With r²SCAN, we obtain for the (10-10) surface plane of Fe1 Ni3 [P63/mmc] a work function of 4.6 eV.
With r2SCAN+U, we obtain for Cs1 Cu1 F4 [I4/mcm] a formation energy of -2.1 eV/atom.
Calculations on Mn4AlSnGe [Cm] with r²SCAN yield a largest atomic moment of 3.66 μB, a magnetisation of 0.00 T, a size of the spin polarisation at Fermi level of 0.00 % and a lead of parallel spins over the best other order of -14 meV per magnetic atom.
Calculations on the (100) surface of MgPt [P213] with r²SCAN yield a work function of 4.1 eV.
Calculations on Hf2 Ni9 Zr1 [P-3m1] (double counting: fixed, bands: pbesol, kelvin: 600) with PBEsol+DMFT at 600 K with a fixed double counting, paramagnetic yield a paramagnet's gap by DMFT of 0.0 eV, a mass enhancement by DMFT of 1.14, an electronic heat capacity coefficient γ by DMFT, per formula unit of 13.0 mJ/(mol K²), a paramagnet's largest lasting local moment along one axis by DMFT of 0.03 μB and a largest instantaneous local moment along one axis by DMFT of 1.02 μB.
Calculations on the (110) surface plane of Fe4 N4 Na1 [I4/m] with r²SCAN yield a work function of 2.8 eV.
With r²SCAN, we obtain for Cu2 O5 Ru2 [P1] a magnetic moment of 0.0 μB/atom.
Calculations on the (111) surface plane of N4 Ni1 Th4 [P4/nmm] (no spin) with r²SCAN yield a surface energy of 1.3 J/m2.